Relaxed structures from a DFT study of NH2 adsorbed on Mo(321) precovered with 7.2 Cl per nm²

They can include metastable forms and reference structures, such as a clean host or a free molecule. Learned potentials proposed many of the starting structures, and made any amorphous part.

A slab (Cl8H2Mo66N), relaxed in rev-vdW-DF2 with the first 30 atoms held:
77
Lattice="9.9571 0 0 -1.9914 11.1768 0 0 0 25" pbc="T T F"
Mo 0 0 6
Mo 7.966 1.863 6
Mo 5.974 3.726 6
Mo 3.983 5.588 6
Mo 1.991 7.451 6
Mo 0 9.314 6
Mo 2.987 0.532 6.841
Mo 0.996 2.395 6.841
Mo 8.961 4.258 6.841
Mo 6.97 6.121 6.841
Mo 4.978 7.983 6.841
Mo 2.987 9.846 6.841
Mo 5.974 1.065 7.683
Mo 3.983 2.927 7.683
Mo 1.991 4.79 7.683
Mo 0 6.653 7.683
Mo 7.966 8.516 7.683
Mo 5.974 10.379 7.683
Mo 8.961 1.597 8.525
Mo 6.97 3.46 8.525
Mo 4.978 5.322 8.525
Mo 2.987 7.185 8.525
Mo 0.996 9.048 8.525
Mo -0.996 10.911 8.525
Mo 3.983 0.266 9.366
Mo 1.991 2.129 9.366
Mo 0 3.992 9.366
Mo 7.966 5.854 9.366
Mo 5.974 7.717 9.366
Mo 3.983 9.58 9.366
Mo 6.985 0.81 10.23
Mo 5.003 2.662 10.204
Mo 2.998 4.538 10.223
Mo 1.019 6.391 10.206
Mo -0.981 8.264 10.232
Mo 6.994 10.114 10.207
Mo 0.043 1.303 11.062
Mo 8.002 3.179 11.075
Mo 6.02 5.027 11.059
Mo 4.02 6.903 11.073
Mo 2.037 8.754 11.062
Mo 0.038 10.631 11.076
Mo 1.004 3.741 11.85
Mo 4.996 0.01 11.856
Mo 2.992 1.865 11.889
Mo -0.986 5.588 11.896
Mo 6.982 7.462 11.86
Mo 4.99 9.312 11.897
Mo 7.975 0.456 12.705
Mo 3.991 4.185 12.689
Mo 0.011 7.907 12.702
Mo 5.947 2.321 12.819
Mo 1.965 6.043 12.818
Mo 7.945 9.772 12.819
Mo 0.998 1.215 13.504
Mo 8.972 2.894 13.472
Mo 6.965 4.929 13.504
Mo 4.979 6.606 13.469
Mo 2.985 8.66 13.503
Mo 1.009 10.349 13.467
Mo 3.982 1.595 14.343
Mo 0.001 5.308 14.342
Mo 5.972 9.028 14.335
Mo 1.947 3.416 14.373
Mo 7.88 7.137 14.359
Mo 3.918 10.86 14.365
Cl 7.054 3.089 15.136
Cl 3.067 6.812 15.123
Cl -0.906 10.539 15.113
N 3.513 3.076 15.78
H 4.208 3.829 15.853
Cl -0.289 7.062 16.049
Cl 5.707 10.765 16.057
Cl 6.5 7.642 16.338
Cl 4.555 0.268 16.352
Cl 0.653 3.996 16.37
H 3.243 2.802 16.731

A slab (Cl8H2Mo66N), relaxed in rev-vdW-DF2 with the first 30 atoms held:
77
Lattice="9.9571 0 0 -1.9914 11.1768 0 0 0 25" pbc="T T F"
Mo 0 0 6
Mo 7.966 1.863 6
Mo 5.974 3.726 6
Mo 3.983 5.588 6
Mo 1.991 7.451 6
Mo 0 9.314 6
Mo 2.987 0.532 6.841
Mo 0.996 2.395 6.841
Mo 8.961 4.258 6.841
Mo 6.97 6.121 6.841
Mo 4.978 7.983 6.841
Mo 2.987 9.846 6.841
Mo 5.974 1.065 7.683
Mo 3.983 2.927 7.683
Mo 1.991 4.79 7.683
Mo 0 6.653 7.683
Mo 7.966 8.516 7.683
Mo 5.974 10.379 7.683
Mo 8.961 1.597 8.525
Mo 6.97 3.46 8.525
Mo 4.978 5.322 8.525
Mo 2.987 7.185 8.525
Mo 0.996 9.048 8.525
Mo -0.996 10.911 8.525
Mo 3.983 0.266 9.366
Mo 1.991 2.129 9.366
Mo 0 3.992 9.366
Mo 7.966 5.854 9.366
Mo 5.974 7.717 9.366
Mo 3.983 9.58 9.366
Mo 6.993 0.8 10.206
Mo 4.99 2.673 10.232
Mo 3.01 4.527 10.205
Mo 1.009 6.402 10.229
Mo -0.972 8.252 10.205
Mo 6.986 10.126 10.229
Mo 0.036 1.319 11.069
Mo 8.007 3.164 11.058
Mo 6.011 5.041 11.074
Mo 4.027 6.891 11.06
Mo 2.03 8.766 11.076
Mo 0.047 10.617 11.065
Mo 2.995 1.882 11.861
Mo 1.001 3.73 11.88
Mo -0.985 5.601 11.857
Mo 6.983 7.449 11.894
Mo 4.994 9.328 11.859
Mo 3.001 11.171 11.897
Mo 5.981 2.314 12.703
Mo 1.996 6.043 12.704
Mo 7.978 9.773 12.699
Mo 7.951 0.459 12.817
Mo 3.956 4.182 12.821
Mo -0.021 7.907 12.818
Mo 1.001 1.029 13.466
Mo 8.966 3.073 13.497
Mo 6.978 4.748 13.464
Mo 4.971 6.795 13.497
Mo 2.996 8.479 13.471
Mo 0.991 10.532 13.511
Mo 7.956 7.178 14.33
Mo 3.987 10.89 14.339
Mo 3.918 1.554 14.381
Mo 1.989 3.441 14.356
Mo -0.069 5.271 14.365
Mo 5.904 8.998 14.358
Cl 9.07 1.232 15.133
Cl 5.06 4.95 15.118
Cl 1.075 8.67 15.111
N 2.779 2.312 15.989
Cl 5.681 1.43 16.087
Cl 1.673 5.13 16.111
Cl 7.689 8.911 16.056
Cl 8.48 5.787 16.325
Cl 4.519 9.495 16.336
H 2.15 1.637 16.435
H 3.239 2.847 16.735

A slab (Cl8H2Mo66N), relaxed in rev-vdW-DF2 with the first 30 atoms held:
77
Lattice="9.9571 0 0 -1.9914 11.1768 0 0 0 25" pbc="T T F"
Mo 0 0 6
Mo 7.966 1.863 6
Mo 5.974 3.726 6
Mo 3.983 5.588 6
Mo 1.991 7.451 6
Mo 0 9.314 6
Mo 2.987 0.532 6.841
Mo 0.996 2.395 6.841
Mo 8.961 4.258 6.841
Mo 6.97 6.121 6.841
Mo 4.978 7.983 6.841
Mo 2.987 9.846 6.841
Mo 5.974 1.065 7.683
Mo 3.983 2.927 7.683
Mo 1.991 4.79 7.683
Mo 0 6.653 7.683
Mo 7.966 8.516 7.683
Mo 5.974 10.379 7.683
Mo 8.961 1.597 8.525
Mo 6.97 3.46 8.525
Mo 4.978 5.322 8.525
Mo 2.987 7.185 8.525
Mo 0.996 9.048 8.525
Mo -0.996 10.911 8.525
Mo 3.983 0.266 9.366
Mo 1.991 2.129 9.366
Mo 0 3.992 9.366
Mo 7.966 5.854 9.366
Mo 5.974 7.717 9.366
Mo 3.983 9.58 9.366
Mo 6.985 0.81 10.23
Mo 5.003 2.662 10.204
Mo 2.998 4.538 10.223
Mo 1.018 6.391 10.206
Mo -0.981 8.264 10.232
Mo 6.994 10.114 10.207
Mo 0.043 1.303 11.062
Mo 8.002 3.179 11.075
Mo 6.019 5.027 11.06
Mo 4.02 6.903 11.074
Mo 2.037 8.754 11.062
Mo 0.038 10.631 11.076
Mo 1.004 3.741 11.849
Mo 4.996 0.01 11.856
Mo 2.992 1.865 11.89
Mo -0.986 5.589 11.896
Mo 6.982 7.462 11.86
Mo 4.99 9.312 11.897
Mo 7.975 0.456 12.704
Mo 3.991 4.185 12.691
Mo 0.01 7.907 12.702
Mo 5.947 2.319 12.819
Mo 1.965 6.043 12.818
Mo 7.946 9.772 12.819
Mo 0.997 1.215 13.503
Mo 8.971 2.894 13.471
Mo 6.965 4.93 13.504
Mo 4.979 6.607 13.47
Mo 2.984 8.66 13.503
Mo 1.008 10.35 13.467
Mo 3.981 1.593 14.344
Mo 0.001 5.309 14.342
Mo 5.972 9.028 14.336
Mo 1.946 3.416 14.373
Mo 7.88 7.137 14.359
Mo 3.918 10.86 14.366
Cl 7.053 3.089 15.136
Cl 3.067 6.812 15.123
Cl -0.906 10.54 15.112
N 3.507 3.069 15.784
H 4.203 3.82 15.864
Cl -0.289 7.062 16.049
Cl 5.705 10.763 16.059
Cl 6.499 7.642 16.337
Cl 4.554 0.264 16.352
Cl 0.649 3.995 16.369
H 3.232 2.791 16.732

A slab (Cl8Mo66), relaxed in rev-vdW-DF2 with the first 30 atoms held:
74
Lattice="9.9571 0 0 -1.9914 11.1768 0 0 0 25" pbc="T T F"
Mo 0 0 6
Mo 7.966 1.863 6
Mo 5.974 3.726 6
Mo 3.983 5.588 6
Mo 1.991 7.451 6
Mo 0 9.314 6
Mo 2.987 0.532 6.841
Mo 0.996 2.395 6.841
Mo 8.961 4.258 6.841
Mo 6.97 6.121 6.841
Mo 4.978 7.983 6.841
Mo 2.987 9.846 6.841
Mo 5.974 1.065 7.683
Mo 3.983 2.927 7.683
Mo 1.991 4.79 7.683
Mo 0 6.653 7.683
Mo 7.966 8.516 7.683
Mo 5.974 10.379 7.683
Mo 8.961 1.597 8.525
Mo 6.97 3.46 8.525
Mo 4.978 5.322 8.525
Mo 2.987 7.185 8.525
Mo 0.996 9.048 8.525
Mo -0.996 10.911 8.525
Mo 3.983 0.266 9.366
Mo 1.991 2.129 9.366
Mo 0 3.992 9.366
Mo 7.966 5.854 9.366
Mo 5.974 7.717 9.366
Mo 3.983 9.58 9.366
Mo 6.983 0.813 10.226
Mo 5.007 2.67 10.199
Mo 3 4.547 10.22
Mo 1.019 6.386 10.209
Mo -0.984 8.259 10.234
Mo 6.989 10.111 10.208
Mo 0.036 1.3 11.057
Mo 8.011 3.184 11.079
Mo 6.023 5.034 11.061
Mo 4.023 6.905 11.083
Mo 2.036 8.755 11.067
Mo 0.032 10.621 11.062
Mo 2.997 1.85 11.828
Mo 4.992 0.029 11.861
Mo 1.03 3.733 11.883
Mo -0.974 5.584 11.905
Mo 6.983 7.464 11.864
Mo 4.988 9.317 11.907
Mo 7.966 0.46 12.706
Mo 4.005 4.172 12.707
Mo 0.011 7.904 12.713
Mo 5.967 2.334 12.807
Mo 1.971 6.069 12.834
Mo 7.942 9.768 12.83
Mo 0.984 1.186 13.477
Mo 8.964 2.896 13.481
Mo 6.981 4.931 13.503
Mo 4.983 6.618 13.475
Mo 2.981 8.686 13.513
Mo 0.994 10.349 13.46
Mo 3.923 1.592 14.289
Mo 2.047 3.35 14.27
Mo 5.963 9.051 14.339
Mo 0.029 5.297 14.367
Mo 7.915 7.119 14.372
Mo 3.927 10.903 14.385
Cl 7.067 3.104 15.147
Cl 3.055 6.84 15.113
Cl -0.911 10.538 15.124
Cl -0.354 6.937 16.138
Cl 5.663 10.731 16.102
Cl 1.167 4.117 16.34
Cl 6.48 7.633 16.309
Cl 4.64 0.698 16.378
